First-principles data

At the r²SCAN level, a cadmium dopant on a magnesium site (Cd(Mg)) in MgRh6SiAs3 (No. 187) (25% Cd) shows a density of states within about 0.4 eV of the Fermi energy of 0.436 states/eV per atom.

According to r²SCAN, a lead dopant on an indium site (Pb(In)) (site 6 of 8) in In4NP3 (No. 160) (12.5% Pb) has an a-axis lattice constant of 4.044 Å, a length of lattice vector c of 80.25 Å and a volumetric strain based on volume per atom of 2.537 %.

At the PET-OMat-S (machine-learned potential) level, Ti2NiPd3Si2Ge2 (No. 5) shows an atomic volume of 15.4 Å^3/atom.

At the PET-OMat-S (machine-learned potential) level, a neutral barium vacancy (V(Ba)) (next to 2 Al and 10 Ga) in ordered BaGa1.5Al0.5 (No. 69) (24-atom cell, from the pure elements) shows a formation energy E_f of 2.58 eV.

According to r²SCAN, a neutral titanium vacancy (V(Ti)) in TiFe2Al (No. 123) (32-atom cell) (remark: doubtful) has a density of states within about 0.4 eV of the Fermi energy of 0.618 states/eV per atom, a spin polarisation near the Fermi level of -10.10 %, a net spin magnetization integrated over the cell of 19.96 μ_B and a maximum spin magnetic moment on a single atom of 2.515 μ_B.

According to r2SCAN+D3(BJ)-ATM+SOC, the (11-20) surface of Ta2AlC (R3m) (4.6 Å film) has a density of states within about 0.2 eV of the Fermi energy of 0.491 states/eV per atom.

According to HSE, the B2 potassium fluoride(110) surface (11.2 Å film) has an average nearest-neighbor distance of 2.762 Å, a distance between the top and bottom atomic planes of the slab of 9.082 Å and a shortest interatomic distance of 2.748 Å.

According to HSE, U2Ni2In (No. 127) has a magnetic moment per atom of 0.87 Bohr magnetons per atom.

According to vdW-DF-cx, Ti3W (No. 63) (remark: doubtful: it includes the strain energy of another functional's geometry) has an enthalpy of formation of 0.05 eV/atom.

At the r²SCAN level, the La3RuTe(010) surface (No. 12) (4.3 Å film) shows a density of states within about 0.2 eV of the Fermi energy of 0.823 states/eV per atom.

According to r²SCAN, Sn3GeC4 (P-43m) has an atomic volume of 15.0 Å^3/atom.

At the DFT-LDA level, MgZrGa6 (No. 123) shows a density of states within about 0.4 eV of the Fermi energy of 0.379 states/eV per atom.

According to mBEEF, the Ca4PtAu(101) surface (No. 123) (4.0 Å film) (remark: doubtful: it includes the strain energy of another functional's geometry) has a surface energy of 0.49 J m⁻².

According to r²SCAN, Zr3Ti5PN7 (C2) (far pair) has a density of states within about 0.4 eV of the Fermi energy of 0.419 states/eV per atom.

According to GGA-PBEsol, the La3Ni2Ge2(100) surface (No. 71) (6.4 Å film) has a surface energy of 1.19 J m⁻².

According to MACE-MPA-0 (machine-learned potential), Sc5CN4 (No. 87) has an atomic volume of 11.9 Å^3/atom.